Task: estimate the transition-state theory on r²SCAN+rVV10 result for the reaction [C4H9S]* + ZrCp(NMe2)3 → NMe2* + [C4H9S]Zr(C5H5)(NMe2)2 (ZrCp(NMe2)3 = (cyclopentadienyl)tris(dimethylamido)zirconium) at a full inhibitor layer of butanethiol (bound by BuSH → C4H9S* + ½ H2; 5.6 per nm²), less one molecule per cell, on bare TiN(100) surface (1.78 nm² slab cell, gas phase at 10 Pa) (remark: not checked against measurements; from a constrained structure, not a true saddle; the reference layer relaxed to a lower form; with estimated vibrations).
Answer: log10 of the reaction probability at 250 °C -49.1